DFT results

- Li₃Ba₂NbN₄ (C2/c, #15): r2SCANh formation energy from the elements -1.0 eV/atom
- Ir₂CuBe₃ (P3̄m1, #164), nonmagnetic calculation: r2SCAN modulus of elasticity in shear 115 GPa, Young's modulus 296 GPa
- LiMnPO4 (I-4): r2SCAN+U calculated density 2.97 g/cc; vs measured: LiMnPO4 (lithiophyllite, Pnma): density = 3.542 g/cm³ (X-ray cell)
- RbLaF₄ (Pnma, #62): r2SCAN calculated density 4.95 g/cc, E_compound − E_competing phases -27 meV atom⁻¹, energy of cohesion 5.37 eV/atom